Computed values

## Fe2GeO5 in Pnnm, orthorhombic, temperature: 300
r2SCAN+U results
remark: without scattering by spins
phonon thermal conductivity κph in the direction where it is highest, from the Boltzmann equation with r2SCAN+U at 300 K: 7.00 W/(m·K)
directionally averaged isotopically pure lattice thermal conductivity κ_lat at 300 K from the Boltzmann transport equation with r²SCAN+U: 5.89 W/(m·K)
a-axis lattice thermal conductivity κ_lat at 300 K (r2SCAN+U, phonon BTE): 4.17 W/(m·K)
b-axis κL at 300 K from the phonon BTE with r2SCAN+U: 7.00 W/(m·K)
κL along c at 300 K (r2SCAN+U, phonon BTE): 6.33 W/(m·K)

## GaVO4 in Cmcm, temperature: 300
r2SCAN+U results
phonon thermal conductivity κph in the direction where it is highest, from the Boltzmann equation with r2SCAN+U at 300 K: 15.44 W/(m·K)
directionally averaged isotopically pure lattice thermal conductivity κ_lat at 300 K from the Boltzmann transport equation with r²SCAN+U: 12.86 W/(m·K)
four-phonon contribution to the total scattering rate of heat-carrying phonons at 300 K (BTE, r2SCAN+U): 3.5 %
thermal-conductivity-weighted median phonon mean free path Λ50 at 300 K (Boltzmann transport, r2SCAN with Hubbard U): 56.0 nm
a-axis lattice thermal conductivity κ_lat at 300 K (r2SCAN+U, phonon BTE): 15.44 W/(m·K)
b-axis κL at 300 K from the phonon BTE with r2SCAN+U: 11.98 W/(m·K)